Calculated properties

chalcopyrite cadmium tin diphosphide, Ta_Sn center, substituted fraction x = 1/8 by r2SCAN => lattice constant a 5.919 Å, c 11.58 Å, average bond length at the dopant site (4 nearest neighbors) 2.410 Å, atomic volume change ΔΩ/Ω0 -0.584 %
tetragonal lithium nitridovanadate (Li7VN4) (P42/nmc), neutral vanadium-on-Li antisite (next to 4 Li, 4 N and 2 V), 48-site supercell, all Δμ = 0 relative to the elemental phases by HSE06 (remark: doubtful: it includes the strain energy of another functional's geometry) => E_form 1.30 eV
cubic AlNiIrZr (F-43m), (110)-oriented surface, 8.8 Å thick film by PBEsol => workfunction 4.12 eV
triclinic Ga3AlSr6As8 (P1) by HSE06 => theoretical bandgap energy 1.49 eV
Fe5Pt5Pd2, (100) film, about 12 Å thick (on the ordered crystal's own axes), with Mn for the outermost Fe by r2SCAN => near-Fermi-level density of states (DOS, window half-width ≈ 0.2 eV) 0.702 states/eV per atom, spin polarization ratio near the Fermi energy -44.21 %, highest spin magnetic moment among all atomic sites 4.204 μ_B
Y2ScInO (P4/mmm), neutral O vacancy, 30-atom cell by r2SCAN => near-Fermi-level density of states (DOS, window half-width ≈ 0.4 eV) 0.735 states/eV per atom
rhombohedral CrVTaC2 (R3m), (11-20)-oriented surface, 4.5 Å thick film by PBEsol => ⟨dNN⟩ 1.960 Å, film thickness (nucleus to nucleus) 3.062 Å, smallest interatomic separation 1.843 Å
orthorhombic Al5Ru6P (Immm) by r2SCAN => mean atomic volume 13.0 Å^3/atom
rhombohedral In7P5Sb2 (R3m), neutral V_In center (site 2 of 7), 42-site supercell, all Δμ = 0 relative to the elemental phases by r2SCAN (remark: doubtful) => E_form 4.17 eV
tetragonal GaCd2CuTe4 (I-42m), neutral V_Cd center, supercell size: 32 atoms by r2SCAN => average nearest-neighbor outward relaxation at the defect site -0.232 Å, maximum atomic displacement in the host lattice 0.232 Å
orthorhombic PdNi5CoSb (I212121) by PET-OMat-S (machine-learned potential) => formation energy per atom -0.03 eV/atom
Pr2S2Te (I4/mmm) by PBEsol => theoretical bandgap energy 0.00 eV
rhombohedral BeK2Rb2As2 (R-3m), (11-20)-oriented surface, 14.2 Å thick film by WC => valence band maximum below the vacuum level 2.53 eV
triclinic Y2C3N6 (P-1), Cr_Y center, substituted fraction x = 1/6 by r2SCAN => total spin moment per cell 3 μ_B, highest spin magnetic moment among all atomic sites 2.929 μ_B
orthorhombic dilithium disulfide (LiS) (Fmmm) by PBEsol => CBM effective mass 0.56 m_0
NiAu2Sb6 (P-31m), (11-20) surface, 10.2 Å film by HSE06 => near-Fermi-level density of states (DOS, window half-width ≈ 0.2 eV) 0.342 states/eV per atom